DFT results

HSE06 gives the neutral Ga vacancy (V_Ga) (site 3 of 4) in gallium aluminum phosphide (Ga2AlP3) (P3m1, no. 156) (48-atom host supercell) (remark: doubtful: the moment doesn't fit the electron count, so bands are partly filled on this k-mesh) a calculated widest gap near the Fermi level of 1.006 eV, a calculated gap between filled and empty levels of 0.000 eV, a net spin moment of the cell of 1.5 μB and a largest spin moment on one atom of 0.258 μB.
r2SCAN gives the (010) facet of SnSiO4 (Cmmm, no. 65) (thickness t = 6.4 Å) a mean distance to the nearest neighbour of 1.841 Å, a distance between the film's outermost nuclei of 5.793 Å and a shortest distance between two atoms of 1.726 Å.
PBEsol predicts that KSn2AsBr2 (P-6m2, no. 187) has a lattice constant a of 4.167 Å and a lattice constant c of 11.96 Å.
MACE-MPA-0 (machine-learned potential) gives a neutral Hf-on-Nb antisite in HfZrNb2O8 (P422) (24-atom cell, from the pure elements) a defect formation energy of -4.0 eV.
PBE+D3(BJ) predicts that a 2D sheet of ScSbSe2Te (R3m, no. 160) (1-layer) has a cleavage energy of 0.4 J/m2.
MACE-MPA-0 (machine-learned potential) gives tetragonal Heusler FeRh2Sb a volume of 15 Å³/atom.
MACE-MPA-0 (machine-learned potential) predicts that a neutral O interstitial in In2O3 (Pbca) (40-atom cell, O-rich) has a defect formation energy of 1.5 eV.
HSE06@PBE gives the (11-20) surface of LaYO3 (P3m1) (7.6 Å film) a calculated smallest direct gap of 4.533 eV.